DFT results

- alpha-magnesium sesquicarbide, -1% biaxial strain in the (001) plane: DFT (r2SCAN) energy relative to the unstrained cell 1.689 meV/atom, mean in-plane stress, positive in tension -2.102 GPa
- W2Fe6SiGe3 (I4mm): MACE-MPA-0 (machine-learned potential) (remark: without LO-TO splitting) highest zone-center phonon 288 cm-1
- NiGe2 (nickel digermanide) (Cmce), +1.5% shear strain between [100] and [010]: DFT (r2SCAN) mean distance to the nearest neighbour 2.476 Å, shortest distance from Ge to its first shell of neighbours 2.473 Å, longest distance from Ge to its first shell of neighbours 3.062 Å
- ordered Ga0.5Al0.5P (Pmm2): DFT (PBEsol) volume 20 Å³/atom